DFT results

| compound | symmetry | case | theory | remark | result |
|---|---|---|---|---|---|
| MgPt5Ag2(100) surface | I4/mmm | 7.9 Å thick film | DFT (PBEsol) | - | γ_surf 1.8 J/m2 |
| YCuAs2 | C2/m | neutral Cu-on-Y antisite defect, 32-site supercell | DFT (r2SCAN) | - | average DOS within approximately ±0.4 eV of the Fermi level 0.268 states/eV per atom |
| CoNiAs(110) surface | F-43m | 9.5 Å thick film | r2SCAN+rVV10 | - | calculated band gap Eg 0.0 eV |
| Fe3Co2(110) surface | P4/mmm | 7.9 Å thick film | hybrid DFT (HSE06) | - | calculated band gap Eg 0.0 eV |
| Nb3WV2C6 | Pm | Mo substituting for Nb (site 3 of 3), 1 in 6 | PET-MAD-S 1.6 (machine-learned potential) | - | substitution energy E_sub 1.6 eV |
| Zr2CoPtCu2Al2 | P-4m2 | - | DFT (PBEsol) | - | average DOS within approximately ±0.4 eV of the Fermi level 0.590 states/eV per atom |
| Ta2AuAl | - | (110) slab, thickness ~8 Å, Sn replacing the outermost Al atoms | DFT (r2SCAN) | - | calculated band gap Eg 0.0 eV |
| In2GaAl3Sb6 | Pm | Si on the Sb site (site 4 of 6), 1-in-24 replacement | DFT (r2SCAN) | doubtful | substitution energy E_sub 1.1 eV |
| RaSrHfSnO6 | F-43m | Ba on the Ra site, 1-in-4 replacement | hybrid DFT (HSE06) | - | calculated widest DOS gap near the Fermi level EF 5.620 eV; calculated highest occupied to lowest unoccupied eigenvalue gap 5.620 eV |
| SrCaCu2As2(11-20) surface | P-3m1 | 8.3 Å thick film | AM05 | - | ionization potential 3.3 eV |
| SiGe | Pnnm | - | DFT (PBEsol) | - | formation enthalpy 0.0 eV per atom |
| PdAl | P2_13 | Pt on the Pd site, 1-in-16 replacement | DFT (r2SCAN) | - | substitution energy E_sub -0.5 eV |
| CaLa2Pd2(100) surface | P4/mbm | 11.9 Å thick film | DFT (PBEsol) | - | γ_surf 1.0 J/m2 |
| Pb3SSe2 | P2_1/m | - | OFR2 | doubtful | directionally averaged hole effective mass (harmonic mean) 0.141 m_e |
| SnPtS2Te2(110) surface | Imm2 | 10.8 Å thick film | DFT (r2SCAN) | - | calculated band gap Eg 0.3 eV |
| BaBi2O4 | C2/m | isolated sheet, number of layers: 1 | rev-vdW-DF2 | - | ionization potential 4.7 eV |
| Sc3PdCu8 | P3m1 | neutral Pd-on-Sc antisite defect (next to 12 Cu and 4 Sc), 36-site supercell | DFT (PBEsol) | - | average DOS within approximately ±0.4 eV of the Fermi level 0.578 states/eV per atom |
| AuInBi | P6_3mc | - | DFT (r2SCAN) | - | formation enthalpy -0.1 eV per atom |
| TiBiSe2(11-20) surface | P-6m2 | 7.0 Å thick film | BEEF-vdW | - | average DOS within approximately ±0.2 eV of the Fermi level 0.450 states/eV per atom; largest atomic spin magnetic moment 0.004 μB |
| Ga5AlP3Sb3 | Pmm2 | neutral vacancy on the P sublattice (site 3 of 3), 24-site supercell | DFT (r2SCAN) | doubtful | net spin magnetisation per cell 0.500 μB; largest atomic spin magnetic moment 0.051 μB |
| WSnS4 | - | Cr on the Sn site in a sheet, 1-in-6 replacement | HSEsol | - | workfunction 6.1 eV |
| LaFe4Al8 | I4/mmm | neutral O at an interstitial site, 26-site supercell | HISS | - | average DOS within approximately ±0.4 eV of the Fermi level 0.234 states/eV per atom; spin polarisation in the vicinity of the Fermi level -14.28 %; net spin magnetisation per cell 19.89 μB; largest atomic spin magnetic moment 2.825 μB |
| Ta5Nb2 | I4/mmm | (101) surface, 9.7 Å film | r2SCAN+SOC | - | workfunction 3.7 eV |
| Sr6GeN2 | C2/m | (010) surface, 7.9 Å film | DFT (r2SCAN) | - | average DOS within approximately ±0.2 eV of the Fermi level 0.529 states/eV per atom |
| GdAlO3 | Imma | neutral Gd vacancy, 40-atom cell, from the pure elements | hybrid DFT (HSE06) | doubtful: it includes the strain energy of another functional's geometry | energy of formation 14.3 eV |
| Ca2CdSb2(100) surface | Pnma | 10.7 Å thick film | AM05 | - | calculated band gap Eg 0.8 eV |
| SrAl2Te4 | P4/nbm | Mg on the Al site (site 2 of 2), 1-in-8 replacement | vdW-DF | - | calculated widest DOS gap near the Fermi level EF 1.877 eV; calculated highest occupied to lowest unoccupied eigenvalue gap 0.000 eV |
| TlSe-type KInS2 | I4/mcm | (100) surface, 15.4 Å film | hybrid DFT (HSE06) | - | ionization potential 6.7 eV |
| NiSbO2 | C222_1 | - | TM | doubtful: it includes the strain energy of another functional's geometry | formation enthalpy -0.9 eV per atom |
| CsLiCdTe2(100) surface | I-4m2 | 11.5 Å thick film | N12-SX | - | EA 2.5 eV |
| CaCo2Si2 | - | (100) slab, ≈10-Å-thick layer | HISS | - | calculated band gap Eg 0.0 eV |
| Sn3BiTe4(10-10) surface | R-3m | 6.6 Å thick film | DFT (LDA) | doubtful: it includes the strain energy of another functional's geometry | γ_surf 0.4 J/m2 |